First-principles data

r²SCAN+U run on rhombohedral FeBi2CaO6 (#146) finished: 6s-projected electron count per Bi site in the occupied bands = 1.6, occupied Bi 6s band center relative to the valence band maximum = -8.81 eV, 6p-projected electron count per Bi site in the occupied bands = 1.3, occupied Bi 6p band center relative to the valence band maximum = -4.15 eV, 3d-projected electron count per Fe site in the occupied bands = 5.6, occupied Fe 3d band center relative to the valence band maximum = -6.05 eV
r²SCAN+rVV10 run on Cs8Au3Cl4 (C2/m) finished: 5p-projected electron count per Cs site in the occupied bands = 6.0, occupied Cs 5p band centre relative to E_F = -10.58 eV, 5d-projected electron count per Au site in the occupied bands = 10, occupied Au 5d band centre relative to E_F = -4.38 eV, 3p-projected electron count per Cl site in the occupied bands = 5.8, occupied Cl 3p band centre relative to E_F = -4.95 eV
r²SCAN+rVV10 run on orthorhombic UPdBa2S5 (#36) finished: 5p-projected electron count per Ba site in the occupied bands = 6.0, occupied Ba 5p band centre relative to E_F = -12.64 eV, 4d-projected electron count per Pd site in the occupied bands = 9.0, occupied Pd 4d band centre relative to E_F = -2.82 eV, 6d-projected electron count per U site in the occupied bands = 2.6, 5f-projected electron count per U site in the occupied bands = 2.9
r2SCAN run on hexagonal InAuSr (#189) finished: 5d-projected electron count per Au site in the occupied bands = 9.7, occupied Au 5d band centre relative to E_F = -4.79 eV, 5s-projected electron count per In site in the occupied bands = 1.5, occupied In 5s band centre relative to E_F = -5.27 eV, 5p-projected electron count per In site in the occupied bands = 2.6, occupied In 5p band centre relative to E_F = -2.32 eV
r2SCAN run on tetragonal FeHf5Sb2 (#140) finished: 5p-projected electron count per Sb site in the occupied bands = 3.6, occupied Sb 5p band centre relative to E_F = -3.95 eV
r²SCAN+rVV10 run on orthorhombic Sr2OIF (#67) finished: 2p-projected electron count per O site in the occupied bands = 5.4, occupied O 2p band center relative to the valence band maximum = -0.63 eV, 5p-projected electron count per I site in the occupied bands = 5.7, occupied I 5p band center relative to the valence band maximum = -2.11 eV, 2p-projected electron count per F site in the occupied bands = 5.8, occupied F 2p band center relative to the valence band maximum = -4.24 eV
r2SCAN run on tetragonal InHfY (#129) finished: 5p-projected electron count per In site in the occupied bands = 2.6, occupied In 5p band centre relative to E_F = -1.59 eV
r2SCAN run on B20 OsSi finished: 5d-projected electron count per Os site in the occupied bands = 7.2, occupied Os 5d band center relative to the valence band maximum = -3.64 eV, 3p-projected electron count per Si site in the occupied bands = 2.7, occupied Si 3p band center relative to the valence band maximum = -5.34 eV